ωB97X-D3(BJ) predicts that gaseous V(NtBu)H3⁻ (doublet, anion of: (tert-butylimido)trihydridovanadium) has a min. Hirshfeld spin pop. per terminal H on central V of 0.00 and a maximum Hirshfeld spin population on a single terminal H atom bonded to the central V of 0.01.